DFT results

At the DFT-r2SCAN level, Al4KLaSi4 (P-3m1) shows a volume of 23 Å³ per atom.
At the DFT-r2SCAN level, GaPaPt2 (P6_3/mmc) shows a volume of 19 Å³ per atom.
At the r²SCAN+rVV10 level, BrCuSTe (P2_1/c) shows a volume of 26 Å³ per atom.
At the DFT-r2SCAN level, AlAsO6Pb2 (Pmn2_1) shows a volume of 16 Å³ per atom.
At the DFT-r2SCAN level, Cr3OsB2 (Cm) shows a volume of 10 Å³ per atom.
At the DFT-r2SCAN level, Ag2BrCl9Cs2La2 (C2) shows a volume of 29 Å³ per atom.
According to DFT-r2SCAN, B2C6Ca (P6/mmm) has a volume of 11 Å³ per atom.
According to r²SCAN+D4, O15P8 (R3) has a volume of 14 Å³ per atom.